DFT results

Formula	System	Functional	Remark	Result
an O vacancy with 2 N in place of 2 O beside it near the interface of amorphous Al2O3 on amorphous InGaZn4O7	0.1 Å into the amorphous Al2O3 from interface 1	HISS	one site in one model; involves a charge at which two N have bonded as N2 or its anion; the defect moves or rebonds away from this site; includes a wider rearrangement of the stack; the same calculation in HSE06 missed its lab check	Et − Ev (+6/+5), a-InGaZn₄O₇ 1.68 eV; Et − Ev (+5/+4), a-InGaZn₄O₇ 1.96 eV; Et − Ev (+5/+3), a-InGaZn₄O₇ 1.91 eV
N on O's site near the interface of amorphous HfO2 on amorphous InGaZn4O7	5.5 Å into the amorphous HfO2 from interface 2, at a site bonded to 4 Hf	TASK	one site in one model; a metastable level in HSE06; the same calculation in HSE06 missed its lab check	Et − Ev (0/-1), a-InGaZn₄O₇ 0.73 eV